Calculated properties

Q: What does r²SCAN give for rhombohedral LaMnNi$_{2}$ in #166?
A: The absorption cross section per particle volume (C$_{abs}$/V) for a small sphere immersed in water, 400 to 700 nm is 16 μm²/μm³ and the absorption cross section per particle volume (C$_{abs}$/V) for a small sphere immersed in water, 700 to 1350 nm is 4.7 μm²/μm³.

Q: What does r²SCAN give for orthorhombic Hf$_{4}$Al$_{11}$Si in #47?
A: The absorption cross section per particle volume (C$_{abs}$/V) for a small sphere immersed in water, 400 to 700 nm is 11 μm²/μm³ and the absorption cross section per particle volume (C$_{abs}$/V) for a small sphere immersed in water, 700 to 1350 nm is 4.3 μm²/μm³.

Task: estimate the r²SCAN result for HfCo2RuB in P4/mmm.
Answer: absorption cross section per particle volume (C$_{abs}$/V) for a small sphere immersed in water, 400 to 700 nm 8.8 μm²/μm³ and absorption cross section per particle volume (C$_{abs}$/V) for a small sphere immersed in water, 700 to 1350 nm 3.6 μm²/μm³

Q: What does r²SCAN give for NbRhSi in Pnma?
A: The absorption cross section per particle volume (C$_{abs}$/V) for a small sphere immersed in water, 400 to 700 nm is 11 μm²/μm³ and the absorption cross section per particle volume (C$_{abs}$/V) for a small sphere immersed in water, 700 to 1350 nm is 3.1 μm²/μm³.